With r2SCAN+rVV10, we obtain for bis(cyclopentadienyl)ruthenium adsorbed on a full inhibitor layer of bis(dimethylamino)dimethylsilane (bound by SiMe2(NMe2)2 → SiC4H12N* + C2H6N*; 1.1 per nm²), less one molecule per cell, on clean TiN (100) facet (lateral cell area: 1.78 nm²) a minimum interatomic distance between C of the adsorbed molecule and Ti of the substrate surface of 2.91 Å, a precursor Ru height above the top non-hydrogen atom of the undisturbed layer of 1.8 Å and a net Bader charge of the adsorbed molecule of -0.04 e.